Simulation summary

GGA-PBEsol predicts that the band of the rock of SiH3 bonded to Si (mixed with the motion of the slab's own bonds; 2 modes per cell) at the reacting site after the step SiH4(g) → SiH3* + H* (at the two atoms of one dimer (bare Si and bare Si)) on clean Si0.25Ge0.75(001)-2×1 (2.5 nm² per periodic cell) (remark: not checked against measurements; the product may have lower forms; rough, from few k-points) has a per-cell infrared absorption intensity summed over x and y in the surface plane of 62 km/mol.

r2SCAN-D4//PBE0-D3(BJ) predicts that the gas-phase reaction LaCp2Ph → LaCp2 + Ph (remark: not checked against measurements) has an enthalpy of bond dissociation at 298 K of 299.5 kJ mol⁻¹.

r2SCAN+rVV10 predicts that layered hexagonal Al0.67Sc0.33N alloyed with Mg and Ti (2.08% and 2.08% of the cation sublattice, respectively), flat layers imposed (stress-free, Al30Sc16TiMgN48 SQS supercell, one configuration) has an effective coordination of Ti atoms of 4.8, a mean bond distance of Ti to its bonded neighbours of 1.999 Å, an effective coordination of N atoms of 4.6 and a mean bond distance of N to its bonded neighbours of 2.018 Å.

r2SCAN+rVV10 gives XeF2 on bare θ-phase TaN(0001) terminating in Ta (coverage 1.12 per nm², reacted: split into Xe (on Ta) and 2 × F (on Ta), 2 Xe-F bonds opened) (remark: the surface is metastable, as it has a lower form) a shortest Xe-Ta bond length between adsorbate and surface of 3.50 Å and a shortest F-Ta bond length between adsorbate and surface of 2.18 Å.

r2SCAN+rVV10 gives one Pd atom on a free-standing octahedral (1T) SnS2 monolayer missing one S atom from its upper face (adsorption geometry, approach from the underside) (remark: this method missed its lab check) a height above the mid-plane of the sheet of -1.94 Å.

r2SCAN-D4//ωB97X-D3(BJ) predicts that the gas-phase dissociative electron attachment e⁻ + MePO3H2 → CH2P(O)(OH)2 + H⁻ (parent molecule: methylphosphonic acid) (remark: not checked against measurements) has an E_th (thermochemical, 0 K) of 3.52 eV.

ωB97X-D3(BJ) gives gaseous AlMe2(OCH2CF3)⁺ (doublet, rearranged, cation of: dimethyl(2,2,2-trifluoroethoxo)aluminium) a shortest Al–C distance of 1.929 Å and a R_Al–O of 1.703 Å.

optB88-vdW//r2SCAN+rVV10 gives isopropoxodimethylaluminium adsorbed on clean tungsten (110) surface (in-plane cell area 1.13 nm²) (remark: not checked against measurements) a molecular adsorption energy (negative if bound) of -2.58 eV.

r2SCAN on HSE06 geometries gives a technetium dopant on a gallium site in IGZO (InGaZnO4) [P2/m] (Ga and Zn ordered in rows, charge +3, spin 1/2, about Cs symmetry, nucleus: O with 1 Tc at 1.76 Å, 1 Ga at 2.09 Å and 1 Zn at 2.23 Å, 1.76 Å from the atom with the most spin, mean of 2 alike) an electric quadrupole interaction constant eQV_zz/h of O-17 of -3.06 MHz and a local spin population from Voronoi analysis of 0.020 electrons.

optB88-vdW//rev-vdW-DF2 predicts that H2 adsorbed on Rh(111) (remark: the same calculation in rev-vdW-DF2 missed its lab check on binding energies) has a harmonic ΔG_ads at 200 °C, 10 Pa of 0.52 eV, a harmonic ΔG_ads at 300 °C, 10 Pa of 0.70 eV and a harmonic ΔG_ads at 400 °C, 10 Pa of 0.89 eV.

r²SCAN gives an In atom (neighbours O at 2.11, 2.17, 2.18, 2.19, 2.21 and 2.23 Å; nearest metal Zn at 2.88 Å; 3.48 Å from the defect) at an O vacancy holding one H (charge 0; as H on metal; the missing O was bonded to 2 In and 2 Zn; nearest metals Zn at 1.9 Å, In at 2.0 Å, Zn at 2.0 Å, In at 2.5 Å and In at 3.5 Å) in non-crystalline In–Ga–Zn oxide with [In]:[Ga]:[Zn] = 2:1:3 (remark: a learned potential made the glass; it may ionize in a larger cell; this form is never the stable one in HSE06) a s-like net spin within the atom's PAW radius of 0.002 electrons, a n_p↑ − n_p↓ within the atomic PAW sphere of 0.000 electrons and a d component of the site-projected spin magnetisation (PAW sphere) of 0.000 electrons.

CCSD(T)//ωB97X-D3(BJ) predicts that Si(CH3)4 + Si2H6 → CH3Si(CH3)2SiH3 + SiH3CH3 (silylation, gas phase) (remark: not checked against measurements) has an enthalpic barrier at 298 K from infinitely separated reactants along the singlet reaction path of 358.8 kJ mol⁻¹.